Computed values

MgTaCu2 (space group Pmmm) | vdW-DF-C09 | electronic density of states near the Fermi level (within about 0.2 eV) 0.594 states/eV per atom | average electron speed at the Fermi level 5.665 10⁵ m/s
WPt3 (space group Pm-3m) | r2SCAN+SOC | electronic density of states near the Fermi level (within about 0.2 eV) 1.335 states/eV per atom
LaAg2Ga2 (space group I4/mmm) | PBEsol | electronic density of states near the Fermi level (within about 0.2 eV) 0.562 states/eV per atom
iron disilicide (space group Fm3̄m), +3.6% biaxial strain in the (001) plane | LDA | electronic density of states near the Fermi level (within about 0.2 eV) 0.826 states/eV per atom | average electron speed at the Fermi level 4.186 10⁵ m/s | elastic strain energy 17.29 meV per atom | average in-plane stress (σ_xx + σ_yy)/2 (tensile > 0) 6.992 GPa
VWRhPt (space group Pmmm) | LDA | electronic density of states near the Fermi level (within about 0.2 eV) 0.542 states/eV per atom | average electron speed at the Fermi level 5.937 10⁵ m/s
CdCo₂O₃ (space group P3m1) | r²SCAN (remark: not the ground state) | electronic density of states near the Fermi level (within about 0.2 eV) 0.484 states/eV per atom | spin polarisation in the vicinity of the Fermi level -94.42 % | highest spin magnetic moment among all atomic sites 2.523 Bohr magnetons
1T-tantalum disulphide, +3.6% uniaxial strain along [11-20] | optB88-vdW | electronic density of states near the Fermi level (within about 0.2 eV) 0.575 states/eV per atom | average electron speed at the Fermi level 4.791 10⁵ m/s | elastic strain energy 11.74 meV per atom | axial stress under uniaxial loading (tensile positive) 5.088 GPa
ScTiN (space group P-6m2), on the lattice of ScZrN | r²SCAN | electronic density of states near the Fermi level (within about 0.2 eV) 0.557 states/eV per atom | intraband plasma frequency ω_p (isotropic average) 1.795 eV | Drude plasma frequency for light polarized in the basal plane 1.921 eV | c-axis unscreened plasma energy 1.510 eV | direction-averaged ρλ 40.48 10⁻¹⁶ Ω m² | in-plane ρ_0 × λ (⊥ c) 39.49 10⁻¹⁶ Ω m²
Sn3C5 (space group P-43m) | vdW-DF-cx | electronic density of states near the Fermi level (within about 0.2 eV) 0.225 states/eV per atom
PdNO₂Br₆ (space group Cmmm), at 1.5 GPa | rVV10 | electronic density of states near the Fermi level (within about 0.2 eV) 0.858 states/eV per atom
InGa₂Zn (space group R3̄m) | r2SCAN+SOC | electronic density of states near the Fermi level (within about 0.2 eV) 0.342 states/eV per atom | average electron speed at the Fermi level 13.84 10⁵ m/s
AuLi4 (space group I4/mmm), on the lattice of AuMg4 | PBEsol | electronic density of states near the Fermi level (within about 0.2 eV) 0.386 states/eV per atom
Sc3MgGa2 (space group P4/mmm), on the lattice of Sc3ZnGa2 | HSE06 | electronic density of states near the Fermi level (within about 0.2 eV) 0.393 states/eV per atom
AuMg4 (space group I4/mmm) | PBEsol | electronic density of states near the Fermi level (within about 0.2 eV) 0.352 states/eV per atom
TiVAl₂ (space group P4/mmm) | r²SCAN | electronic density of states near the Fermi level (within about 0.2 eV) 0.623 states/eV per atom | average electron speed at the Fermi level 3.568 10⁵ m/s | intraband plasma frequency ω_p (isotropic average) 4.504 eV | Drude plasma frequency for light polarized in the basal plane 4.378 eV | c-axis unscreened plasma energy 4.747 eV | direction-averaged ρλ 11.09 10⁻¹⁶ Ω m²
Ru₂TaNbN₄ (space group P3m1) | WC | electronic density of states near the Fermi level (within about 0.2 eV) 0.476 states/eV per atom
MnHfN2 (space group P3m1) | r2SCAN+rVV10 (remark: doubtful: a missing or small moment may come from starting with too little spin, or none) | electronic density of states near the Fermi level (within about 0.2 eV) 0.534 states/eV per atom | average electron speed at the Fermi level 3.214 10⁵ m/s
dicobalt silicide (space group Fm3̄m) | r2SCAN+SOC | electronic density of states near the Fermi level (within about 0.2 eV) 1.259 states/eV per atom | highest spin magnetic moment among all atomic sites 0.484 Bohr magnetons | max. abs. orbital moment on a single atom 0.035 Bohr magnetons
BaFeCoP2 (space group I-4m2) | LDA | electronic density of states near the Fermi level (within about 0.2 eV) 0.458 states/eV per atom
W2GaP (space group P4mm), on the lattice of W2SiP | r²SCAN | electronic density of states near the Fermi level (within about 0.2 eV) 0.264 states/eV per atom | average electron speed at the Fermi level 4.034 10⁵ m/s
TaPt₂ (space group Immm), +1.2% shear strain between [100] and [010] | r²SCAN | electronic density of states near the Fermi level (within about 0.2 eV) 0.498 states/eV per atom | average electron speed at the Fermi level 6.328 10⁵ m/s | elastic strain energy 1.094 meV per atom | shearing stress (τ) 1.857 GPa
Sc₃AlO (space group Pm3̄m) | HISS+SOC | electronic density of states near the Fermi level (within about 0.2 eV) 0.584 states/eV per atom
Hf₂TiN (space group Immm) | r2SCAN+SOC | electronic density of states near the Fermi level (within about 0.2 eV) 0.497 states/eV per atom | average electron speed at the Fermi level 3.709 10⁵ m/s
Hf₂ZrGa₃ (space group Cmmm), +2.25% biaxial strain in the (001) plane | r²SCAN | electronic density of states near the Fermi level (within about 0.2 eV) 0.641 states/eV per atom | elastic strain energy 10.29 meV per atom | average in-plane stress (σ_xx + σ_yy)/2 (tensile > 0) 3.888 GPa
ScNbB₂ (space group Amm2) | r2SCAN+D3(BJ) | electronic density of states near the Fermi level (within about 0.2 eV) 0.536 states/eV per atom | average electron speed at the Fermi level 3.637 10⁵ m/s | intraband plasma frequency ω_p (isotropic average) 4.374 eV | direction-averaged ρλ 11.57 10⁻¹⁶ Ω m²
In2Al2N3Sb (space group Pm), -1.5% biaxial strain in the (100) plane | PBEsol | electronic density of states near the Fermi level (within about 0.2 eV) 0.176 states/eV per atom | average in-plane stress (σ_xx + σ_yy)/2 (tensile > 0) -2.872 GPa
BaPdInGa (space group R3m) | WC | electronic density of states near the Fermi level (within about 0.2 eV) 0.749 states/eV per atom | average electron speed at the Fermi level 4.105 10⁵ m/s
ZnCu₄S₄Te (space group I4̄) | rSCAN | electronic density of states near the Fermi level (within about 0.2 eV) 0.663 states/eV per atom
TaTiSi₂ (space group Amm2) | SG4 | electronic density of states near the Fermi level (within about 0.2 eV) 0.553 states/eV per atom | average electron speed at the Fermi level 4.115 10⁵ m/s | intraband plasma frequency ω_p (isotropic average) 4.502 eV | direction-averaged ρλ 11.73 10⁻¹⁶ Ω m²
BaPdSb2 (space group Cmcm) | vdW-DF-cx (remark: doubtful) | electronic density of states near the Fermi level (within about 0.2 eV) 0.313 states/eV per atom
ScC₂ (space group P6/mmm), on the lattice of ScB2 | AM05 | electronic density of states near the Fermi level (within about 0.2 eV) 0.520 states/eV per atom | average electron speed at the Fermi level 5.764 10⁵ m/s
MoPt₃Al₂ (space group P4/mmm), on the lattice of MoRu3Al2 | LDA (VWN) | electronic density of states near the Fermi level (within about 0.2 eV) 0.769 states/eV per atom | highest spin magnetic moment among all atomic sites 0.000 Bohr magnetons